DFT results

Calculations on interstitial Ga in zinc-blende GaP in F-43m (net spin 0 μB at charge +1 and 1 μB at charge 0) with DD-r²SCAN (remark: one charge is never the lowest (negative U); one vibration describes it poorly; from an extrapolated curve; such barriers missed their lab check, and real ones can be far lower) yield a classical activation energy for electron capture at charge +1, from the CC diagram of 0.18 eV and an electron capture barrier from Marcus theory (initial charge state +1) of 0.09 eV.
With DFT (PBEsol), we obtain for the band of the symmetric Si-C stretch of C bonded to four Si (mixed with the motion of the slab's own bonds; skeletal bend at C bonded to four Si; one mode per cell) at the reacting site after the step SiH2Cl2(g) → SiHCl2* + H* (at the two atoms of one dimer (bare Si and bare C)) on bare Si(001) slab with the (2×1) reconstruction (cell area 2.4 nm²) (remark: the product may have lower forms) a mean bond distance of the stretching bonds of 1.959 Å.
Calculations on Al adatom (single) on Al(111), top layer Al_3Ni in composition with r²SCAN+rVV10 (remark: this method missed its lab check on metal adatoms; a lower site may have been missed; the clean slab's structure differs between functionals; the added element's arrangement is assumed; one such structure, met by chance) yield an atomic adsorption energy with respect to the isolated atom, once incorporated into or reconstructing the surface of -5.026 eV.
With DFT (r2SCAN), we obtain for Co substituting for Cu at the coincidence interface of Al-terminated θ-CuAl2(001) with TiN(001) (substituting for Cu 2.2 Å from the interface plane, one solute atom per 0.72 nm², matched at 1:4 surface cells, rotated by 0°, TiN strained by 0.3% and 0.3%) (remark: not checked against measurements; an idealized interface, with no sites tried inside the TiN) a solute segregation energy, referenced to a substitutional site in bulk CuAl₂ (negative values favour segregation) of -0.44 eV.
With ωB97M-V//ωB97X-D3(BJ), we obtain for the gas-phase dissociative ionization e⁻ + Ge(MeCp)2 → Ge(MeCp) + MeCp⁺ + 2 e⁻ (remark: not checked against measurements; a ground state's spin is unsure) a thermodynamic threshold energy at 0 K of 10.71 eV.
Calculations on a regular Hf-O bond near the interface of amorphous HfO2 on amorphous SiO2 (0.9 Å into the amorphous HfO2 from interface 2, total charge 0, reaction: Hf-O + H2 → Hf-H + H-O) with DFT (r2SCAN) (remark: one path at one site in one model; the bonds that change differ from those named; only H's modes are counted, with one too many at the saddle; not checked against measurements) yield a zero-point vibrational energy (ZPVE) correction to the forward barrier height, with H of 0.043 eV, a ZPE correction to Ea,fwd with D in place of H of 0.030 eV, a zero-point vibrational energy correction to the reverse activation barrier, ordinary hydrogen (¹H) of -0.097 eV, a ZPVE correction to the reverse reaction barrier with D of -0.069 eV, a change in reaction energy due to zero-point energy, for hydrogen of 0.140 eV and a difference in zero-point energy between products and reactants, with deuterium of 0.099 eV.
Calculations on an O atom (bonded to 2 Ga and 1 Zn; 2.68 Å from the defect) at an O vacancy with two H 3.4 and 5.8 Å away (charge +2; as one H on metal and a hydroxyl; the missing O was bonded to 2 Ga and 1 Zn; the metals nearest to the vacant site are Ga at 1.7 Å, Ga at 2.0 Å, Zn at 2.2 Å, Ga at 3.3 Å and Zn at 3.4 Å) in non-crystalline Ga-Zn oxide of metal composition Ga:Zn = 2:1 with HSE06 on r²SCAN geometries (remark: such values missed their lab check; a learned potential made the glass; includes a lasting rearrangement of the glass) yield a ¹⁷O NMR quadrupolar coupling parameter C_Q of -5.09 MHz.
With hybrid DFT (HSE06), we obtain for Si_N–Ti_Si in beta-Si₃N₄ (most stable configuration of each charge state) (remark: the supercell may bias an open shell's anisotropy; not checked against measurements) a ΔEf (q = 0) at a hydrostatic volume change ΔV/V0 = -1.5% of 108 meV, a ΔEf (q = 0) at a hydrostatic volume change ΔV/V0 = +1.5% of -123 meV, a change in defect formation energy at -2% biaxial strain in the (001) plane for charge state 0 of 572 meV, a change in defect formation energy at +2% biaxial strain in the (001) plane for charge state 0 of -716 meV, a formation enthalpy change of the defect in charge state 0 with uniaxial loading along [100] to -1% strain, preferred orientation of 77 meV and a formation enthalpy change of the defect in charge state 0 with uniaxial loading along [100] to +1% strain, preferred orientation of -119 meV.
Calculations on the F-43m InAs host with tin incorporated at 3.12% of the arsenic lattice positions (5.6×10²⁰ cm⁻³) (periodic impurity array (q = 0), undoped r2SCAN+rVV10 latt. params., w/o SOC) with HSE06 on r²SCAN geometries (remark: not checked against measurements) yield a free holes per dopant of 1 and a computed undoped host band gap of 0.381 eV.
Calculations on vacancy-mediated migration of yttrium in tantalum boride (TaB₂) in P6/mmm (substitutional on the Ta site, paired with V_Ta) with optB86b-vdW on r²SCAN geometries (remark: not checked against measurements) yield a vacancy–solute binding energy, positive for attraction of 0.00 eV.
Calculations on the aqueous cleavage of the Ge-H bond of Ge(GeH3)3-H (a cluster model of germanium) by F⁻ with NH4⁺ (3 further explicit waters, etchant at 1 mol/L, its parts already together, direct path with no adduct) with LC-ωPBE-D3(BJ)/SMD//B3LYP-D4 (remark: this method missed its lab check) yield a ΔG of the reactant complex vs. separated reactants (25 °C) of 21.3 kJ mol⁻¹, a Gibbs energy of activation Δ‡G from separated reactants (germanium–fluorine bond formation, germanium–hydrogen bond cleavage and hydrogen transfer, T = 25 °C) of 156.4 kJ mol⁻¹ and a relative Gibbs energy of the post-reaction complex (25 °C, separated reactants as zero) of 61.3 kJ mol⁻¹.
With r²SCAN molecular dynamics, we obtain for the recoil ejection of TiO from the surface of TiN(100) partially O-substituted on the N sublattice at 2.8 per nm², initially bare (TiO (bridging ligands included) given a 11.07 eV kick normal to and out of the surface, 3 Ti-N, 1 Ti-O and 4 O-Ti bonds to the surface, Ti lying 0.22 Å below the top atom, 0.71 nm² lateral cell, 0 K, one MD run) a TiO displacement along the outward normal at t = 103.59 fs of 3.56 Å and a TiO displacement along the outward normal at t = 128.36 fs of 4.02 Å.
Calculations on a C atom (in CHO2; bonded to H and 2 O) of the adsorbed product of the step OH* + HCOOH → O2CH* + H2O on hydroxylated β-Ga₂O₃(010) (5.8 terminal OH/nm², 5.8 bridging OH/nm²) (adsorbate coverage of 0.73 per nm²) with PBEsol ΔSCF on r²SCAN+rVV10 geometries (remark: its lab check passed, but had no case like this; the product may have lower forms; less sure, as electrons probably drifted into a level that the hole pulls down) yield a C 1s BE (vs. E_vac of the adsorbate-free surface, one-point calibration to experiment) of 293.63 eV.
With r²SCAN on HSE06 geometries, we obtain for B_Al–Si_Al in wurtzite AlN in P6₃mc (charge 0, spin 1/2, about C1 symmetry, nucleus: N with 1 B at 1.59 Å and 3 Al at 1.90 to 1.92 Å, 1.59 Å from the atom with the most spin) (remark: in a test radical the isotropic part was over 25% off the all-electron value) a ¹⁴N isotropic hyperfine coupling constant of 17.3 MHz and a ¹⁴N anisotropic hyperfine constant b (A∥ = a + 2b) of 2.03 MHz.
Calculations on an O vacancy in the near-interface region of SiO₂ on strained Si₀.₇₅Ge₀.₂₅(110) (matched to Si) (distance to interface 1 = 0.3 Å, in a-SiO₂, Si coordination number 2) with TASK (remark: one site in one model; one charge is only metastable; includes a wider rearrangement of the stack; the same calculation in HSE06 missed its lab check) yield a Fermi level position above the Si₀.₇₅Ge₀.₂₅ VBM where the stable charge state changes between 0 and -1 of 2.71 eV, a Fermi level position above the Si₀.₇₅Ge₀.₂₅ VBM where the stable charge state changes between 0 and -2 of 1.78 eV and a Fermi level position above the Si₀.₇₅Ge₀.₂₅ VBM where the stable charge state changes between -1 and -2 of 0.84 eV.
Calculations on oxygen vacancy near the a-La₂O₃/a-SiO₂ interface (0.5 Å from interface 1 on the amorphous La₂O₃ side) with HISS (remark: one site in one model; a nearby site is lower; a lower state of another sort isn't counted; includes a wider rearrangement of the stack; a lower structure may be missing; the same calculation in HSE06 missed its lab check) yield a (+2/0) charge transition level above the a-La₂O₃ VBM of 3.29 eV.